Task: estimate the DFT (PBEsol) result for InBAl<sub>2</sub>Sb<sub>2</sub>As<sub>2</sub> (Pmm2).
Answer: density ρ 4.896 g/cm^3, mean distance to the closest neighbouring atom 2.389 Å, lattice constant a 4.045 Å, length of lattice vector b 8.248 Å, unit-cell edge length c 5.824 Å and mean bond length at the As site for 4-fold coordination 2.469 Å

Task: estimate the DFT (PBE) result for HfGeSi<sub>4</sub>C<sub>6</sub> (P3m1) (2/2 SL).
Answer: density ρ 5.143 g/cm^3, mean distance to the closest neighbouring atom 1.928 Å, lattice constant a 3.193 Å, unit-cell edge length c 31.85 Å, mean bond length at the Ge site for 4-fold coordination 1.983 Å and mean bond length at the Hf site for 4-fold coordination 2.122 Å